Simulation summary

* hexagonal CuAlO$_{2}$(10$\bar{1}$0)/TiO$_{2}$(100) [P4$_{2}$/mnm] interface: r2SCAN+rVV10 work of separation 1.52 J/m², shortest distance across 1.81 Å, interface dipole -0.946 eV
* BiInHf$_{2}$O$_{8}$ [P2]: DFT-r2SCAN density 8.88 g/cm³, energy above competing phases 41 meV/atom, cohesive energy 5.87 eV/atom
* B1 MgO(100)/tetragonal BaZrN$_{2}$(001) interface: r2SCAN+rVV10 with HSE06 band edges valence offset (film less substrate) -1.77 eV, conduction offset (film less substrate) 2.94 eV
* rhombohedral Al$_{2}$O$_{3}$(01$\bar{1}$2)/polar orthorhombic ZrO$_{2}$(110) interface: r2SCAN+rVV10 work of separation 1.98 J/m², shortest distance across 1.81 Å, interface dipole 0.845 eV
* Fm-3m Ca(100) on P4/mmm CoPt(001): r2SCAN+rVV10 work of separation 3.29 J/m², shortest distance across 2.92 Å, contact potential -2.43 eV
* Mg on a-ZrO$_{2}$: DFT-r2SCAN (remark: a learned potential made the glass) work function of the parted electrode 3.64 eV
* P213 FeSi(100) on P63mc MgTe(10-10): r2SCAN+rVV10 with HSE06 band edges valence offset (film less substrate) 0.466 eV, conduction offset (film less substrate) -1.19 eV
* olivine-type BeAl$_{2}$O$_{4}$(010)/cubic GaN(110) interface: r2SCAN+rVV10 with HSE06 band edges valence offset (film less substrate) -2.76 eV, conduction offset (film less substrate) 2.64 eV
* face-centered cubic Pd(111)/hexagonal Ru$_{7}$B$_{3}$(0001) interface: r2SCAN+rVV10 work of separation 4.29 J/m², shortest distance across 2.50 Å, contact potential 0.564 eV
* hexagonal BeO(10$\bar{1}$0)/monoclinic Al$_{2}$O$_{3}$(100) interface: r2SCAN+rVV10 work of separation 0.510 J/m², shortest distance across 2.14 Å, interface dipole -0.416 eV
* B1 NdTe(100)/SiC(110) [F$\bar{4}$3m] interface: r2SCAN+rVV10 (remark: this method failed a lab check: work of separation) work of separation 2.05 J/m²
* tetragonal FePd(100)/rhombohedral LaAlO$_{3}$(10$\bar{1}$4) interface: r2SCAN+rVV10 (remark: this method failed a lab check: work of separation) work of separation 1.65 J/m²
* Fm-3m Th(100) on Fd-3m C(100): r2SCAN+rVV10 shortest distance across 2.50 Å, interface dipole -1.63 eV
* hexagonal C(0001)/rhombohedral perovskite CsGeI$_{3}$(11$\bar{2}$0) interface: r2SCAN+rVV10 shortest distance across 3.67 Å, interface dipole -0.0711 eV
* P-6m2 MoP(10-11) on P63/mmc BN(0001): r2SCAN+rVV10 (remark: this method failed a lab check: work of separation) work of separation 0.550 J/m²
* Fm-3m SrF2(111) on P21/m TiS3(001): r2SCAN+rVV10 work of separation 0.301 J/m², shortest distance across 3.11 Å, interface dipole -0.0144 eV
* Pm-3m LaPd3(100) on Fm-3m MgO(100): r2SCAN+rVV10 with HSE06 band edges (remark: this method failed a lab check: a barrier's change between two metals on one substrate) electron barrier 3.71 eV, hole barrier 2.99 eV
* orthorhombic InGaN$_{2}$(100) [wurtzite (11-20)]/cubic CsF(110) interface: r2SCAN+rVV10 with HSE06 band edges valence offset (film less substrate) 3.90 eV, conduction offset (film less substrate) -1.85 eV
* orthorhombic SrSn(111)/cubic ZrN(100) interface: r2SCAN+rVV10 work of separation 1.01 J/m², shortest distance across 2.83 Å, contact potential 1.24 eV
* O in Ag at 750 K: DFT-r2SCAN free energy of segregation to grain boundaries -0.321 eV, segregation energy at the deepest site -0.703 eV, volume added per dissolved atom 13.2 Å³
* HfNF [R$\bar{3}$m], partner: Cu(001): r2SCAN+rVV10 work of adhesion to Cu(001) by r2SCAN+rVV10 0.51 J/m²
* rhombohedral MgPdF$_{6}$(0001)/hexagonal MoTe$_{2}$(0001) interface: r2SCAN+rVV10 with HSE06 band edges valence offset (film less substrate) -3.49 eV, conduction offset (film less substrate) -0.464 eV
* pyrite-type zinc disulfide: DFT-r2SCAN energy of formation -0.51 eV/atom
* CoAl(110) coating on Al-terminated 211 MAX-structured V$_{2}$AlC(0001): r2SCAN+rVV10 work of separation 3.65 J/m², work of adhesion (at most twice the metal's surface energy) 3.65 J/m², contact angle 68.6 degrees, spacing 2.14 Å